Crystal, Space group, Case, Theory, Remark, Result, experiment
Fe4PSb, "P4mm, #99", -, PW91, -, net moment 0.0 μB per atom, -
Cu2LaSi2, "I4/mmm, #139", -, PBE, without LO-TO splitting, top optical phonon 367 cm⁻¹, -
Re3B, Cmcm, -0.5% biaxial strain in the (001) plane, PBEsol, -, "density of states within about 0.2 eV of the Fermi level 0.564 states/eV per atom; energy relative to the unstrained cell 1.131 meV/atom; mean in-plane stress, positive in tension -2.983 GPa", -
MnNaNiO4, "Imma, #74", -, r2SCAN, -, largest spin moment on one atom 2.940 μB, -
Hf2Ta5N7, C2/m, on the lattice of Hf2Ru5N7, PBE, -, density of states within about 0.4 eV of the Fermi level 0.352 states/eV per atom, -
Ba2Hf3O9Sr, "P-3m1, #164", -, HSE06@PBE, -, calculated smallest direct gap 5.598 eV, -
Al2Co4NbTi, "Pmm2, #25", uniaxial strain ∥ [001]: -1%, PBEsol, -, lattice constant a 3.666 Å; lattice constant b 3.854 Å; lattice constant c 7.081 Å; density 7.144 g/cm³; mean distance to the nearest neighbour 2.465 Å; shortest distance from Ti to its first shell of neighbours 2.379 Å, -
Ge2PbSi, "P-4m2, #115", "-3% [110] uniaxial strain, lateral dimensions fixed", PBEsol, -, "density of states within about 0.4 eV of the Fermi level 0.151 states/eV per atom; energy relative to the unstrained cell 6.780 meV/atom; uniaxial stress, positive in tension -2.699 GPa", -
manganite (HMnO2), -, shear strain of +0.75% between the [100] and [010] directions, PBEsol, -, net moment 0.0 μB per atom, -
W2SSe3, P3m1, +1.5% uniaxial strain along [1-100], r²SCAN+D3(BJ), -, mean transverse strain -0.265 %, -
NiW, "R-3m, #166", -, PET-OMat-S (machine-learned potential), -, energy of formation 0.2 eV per atom, -
MgTe2Zn, "P3m1, #156", "ε_biax = +4.5% in the (11-20) plane, all other strains zero", PBEsol, doubtful, static permittivity 11, -
Al8Cu4Sc, "I4/mmm, #139", -, r2SCAN, -, energy of formation -0.3 eV per atom, -
NbO10Ta3, "Pmm2, #25", uniaxial strain ∥ [001]: +4.5%, r2SCAN, -, longest distance from Ta to its first shell of neighbours 2.290 Å; mean transverse strain -1.353 %, -
wurtzite boron nitride, -, uniaxial strain ∥ [0001]: +3%, PBE+D3(BJ), -, static permittivity 7, unstrained BN (phase not stated): static permittivity = 7.1
hcp niobium, -, -, revPBE, -, density of states within about 0.2 eV of the Fermi level 1.406 states/eV per atom, -
Ga2AsSb, P3m1, -, r2SCAN, -, density 5.409 g/cm³; mean distance to the nearest neighbour 2.513 Å; lattice constant a 4.162 Å; lattice constant c 6.877 Å; mean distance from the Ga site to its 4 nearest neighbours 2.560 Å, -
MnAs, P63/mmc, started as wurtzite, optB88-vdW, not the ground state, density of states within about 0.2 eV of the Fermi level 0.935 states/eV per atom; mean Fermi velocity 3.465 10⁵ m/s; spin polarisation near the Fermi level -18.13 %; largest spin moment on one atom 3.426 μB; energy relative to the Pnma structure 300.5 meV/atom, "ordered moment = 2.7 μB (powder, for Mn, 293 K, form factor extrapolated to H = 0, neutron diffraction)"
C2WZr, "P-6m2, #187", -, WC, -, density of states within about 0.2 eV of the Fermi level 0.174 states/eV per atom; mean Fermi velocity 4.822 10⁵ m/s, -
Cr2HfN6Zr3, "P-3m1, #164", -, PBEsol, -, density of states within about 0.4 eV of the Fermi level 0.399 states/eV per atom; spin polarisation near the Fermi level 29.22 %; largest spin moment on one atom 2.028 μB, -
3C-silicon carbide, "F-43m, #216", -, LAK, -, calculated smallest direct gap 5.522 eV, "smallest direct gap = 6.0 eV (3C, 298 K)"
ClNZn2, "P3m1, #156", +2% biaxial strain parallel to (0001), PBE+D3(BJ), without LO-TO splitting, top optical phonon 589 cm⁻¹, -
Heusler Au2InTm, -, -, PBEsol, -, bulk modulus 92 GPa, -
Pb4SnSeTe4, Imm2, "+2.4% uniaxial strain along [001], other dimensions held", PBE, -, calculated smallest direct gap 0.514 eV, -